Calculated properties

Crystal, Case, Theory, Remark, Result
bare MgO(100) surface, "Cl atom (bonded to Al, and to Mg of the surface; one of 2 alike) of intact adsorbed AlCl3, adsorption density 0.71 nm⁻²", r²SCAN+rVV10, -, d(Cl–Al) 2.15 Å; d(Cl–Mg_surf) 2.67 Å; perpendicular height above the outermost heavy atom of the adsorbate-free substrate 2.7 Å
amorphous In-Ga-Zn-O (In:Ga:Zn = 4:2:3), "O atom (bonded to 3 In and 1 Zn; 3.75 Å from the defect) at interstitial H (charge -1; as H on metal; nearest metals In at 1.8 Å, Zn at 1.8 Å, Ga at 2.8 Å, In at 2.9 Å and Zn at 3.0 Å)", DFT (r2SCAN), such values missed their lab check; a learned potential made the glass; usually not the lowest form at this charge, ¹⁷O quadrupole coupling C_Q (eQV_zz/h) -2.67 MHz; asymmetry ηQ of the quadrupole coupling tensor 0.05